hydroxylated monoclinic ZrO2(001), with 7.5 bridging OH per nm², reaction O-H* + HfCp(NMe2)3 → O-Hf(C5H5)(NMe2)2* + HNMe2 (first ligand exchange), 1.07 nm² cell by r²SCAN+rVV10 (remark: not checked against measurements) => energy of the separated products relative to the separated reactants -1.86 eV, reaction energy from separated reactants to separated products at the most favorable site found -2.31 eV, ΔE_rxn from separated reactants to products still adsorbed on the surface -1.63 eV
the reaction cyclo[C(CCH)CCHCHCH]* → cyclo[C(C)CCHCHCH]* + CH* on Al/Ni-terminated NiAl(110) by r²SCAN+rVV10//rev-vdW-DF2 (remark: not checked against measurements) => reaction energy relative to isolated adsorbed species, without coadsorbate interactions 0.64 eV
bare Cu(111), reaction BuPO3H2 → O2P(OH)Bu* + H* (by O-H scission; BuPO3H2 = butylphosphonic acid), 1.48 nm² cell by r²SCAN+rVV10 (remark: not checked against measurements) => reaction energy from the separated reactants to the adsorbed products, with the surface annealed -1.81 eV
SiCl2SiCl3* → SiCl3* + SiCl2* on the Si-terminated ZrSi2(021) surface (c < a < b) by rev-vdW-DF2 (remark: not checked against measurements) => reaction energy relative to isolated adsorbed species, without coadsorbate interactions -0.77 eV
a-SiO2 with an OH site density of 4.1 sites/nm², reaction [C11H19O2]* + Mo(CO)6 → [C11H19O2]Mo(CO)5* + CO at a full inhibitor layer of 2,2,6,6-tetramethyl-3,5-heptanedione (enol) (bound by Hthd + OH* → C11H19O2* + H2O; 1.4 per nm²), supercell area of 1.45 nm² by optB88-vdW//r²SCAN+rVV10 (remark: not checked against measurements; one patch of a glass that a learned potential made; the reference layer relaxed to a lower form; the slab has a lower form) => reaction energy with the products still adsorbed, referenced to the separated reactants 0.67 eV, energy of the separated products relative to the separated reactants 0.88 eV
amorphous silicon nitride with excess silicon and 13 at.% incorporated H (SiN:H, simulated as Si52N56H16), reaction Si-H + HF → Si-F + H2 of one molecule with one Si-H bond, averaged over 3 representative bonds by rev-vdW-DF2 on r²SCAN+rVV10 geometries (remark: the same calculation in r2SCAN+rVV10 missed its lab check on reaction energies; the glass is a bond-switching model) => ΔE_r (free gas + empty glass → reacted glass + free gaseous byproduct, < 0 if favorable) -1.27 eV
reaction Ni(tmeda)* → Ni* + tmeda* on Ni(111), tmeda: tetramethylethylenediamine by RPBE//rev-vdW-DF2 (remark: this method puts whole depositions too far uphill) => reaction energy relative to isolated adsorbed species, without coadsorbate interactions 1.50 eV
otherwise clean GaAs(111)A-2×2, reaction H* + H* → H2(g) (recombinative desorption) at two bonded surface atoms (Ga-H and As-H), surface supercell of 1.66 nm² by HSE06-D3(BJ)//r²SCAN+rVV10 (remark: not checked against measurements) => reaction energy to the separated products -0.07 eV, reaction energy, final state = products on the surface before desorption -0.14 eV, desorption energy of the volatile product 0.07 eV
decomposition of surface-bound Rh(C2H5)Cl2 to surface-bound Rh(C2H4)Cl2 and hydrogen adatom on Rh(111) by RPBE//rev-vdW-DF2 (remark: this method puts whole depositions too far uphill) => reaction energy relative to isolated adsorbed species, without coadsorbate interactions -0.35 eV
a-HfO2 with an OH site density of 6.7 sites/nm², reaction AcOH → OAc* + H* (by O-H scission; AcOH = acetic acid), supercell area of 1.19 nm² by optB88-vdW//r²SCAN+rVV10 (remark: not checked against measurements; one patch of a glass that a learned potential made; other bonds change too) => reaction energy with the products still adsorbed, referenced to the separated reactants -1.41 eV
clean cobalt (0001) surface, reaction Ru(EtCp)(NC4H4) → Ru(EtCp)* + NC4H4* (Ru(EtCp)(NC4H4) = (ethylcyclopentadienyl)(pyrrolyl)ruthenium), supercell area of 0.84 nm² by r²SCAN+rVV10 (remark: not checked against measurements) => reaction energy with the products still adsorbed, referenced to the separated reactants -2.35 eV
*AlBr2I → *AlBr2 + *I on Al3Ti(110) (Al-terminated) by RPBE//rev-vdW-DF2 (remark: this method puts whole depositions too far uphill) => reaction energy relative to isolated adsorbed species, without coadsorbate interactions -0.09 eV